First-principles data

Within DFT (r2SCAN), a •As≡Ga2Al dangling bond with an added H, near the Al2O3/GaAs(001) interface with As termination (interface 2: GaAs(001)/Al2O3, lower GaAs face, As termination, 1.0 Å into GaAs) (remark: one site in one model; one charge is only metastable; a lower structure may be missing; a nearby site is lower; a lower state of another sort isn't counted; leaves out a rebonding of the stack that the other functionals include; the same calculation in HSE06 missed its lab check) is found to have a transition level above valence band of GaAs (+1/0) of -0.58 eV.
Within HISS, an interfacial As dangling bond backed by three Ga, with H added, in HfO2/GaAs(110) (GaAs side of interface 2, the lower (110) face of GaAs against HfO2, 1.1 Å in) (remark: one site in one model; one charge is only metastable; a lower structure may be missing; a nearby site is lower; a lower state of another sort isn't counted; includes a wider rearrangement of the stack; its depth differs with its charge; the same calculation in HSE06 missed its lab check) is found to have a transition level above valence band of GaAs (0/-2) of 1.74 eV.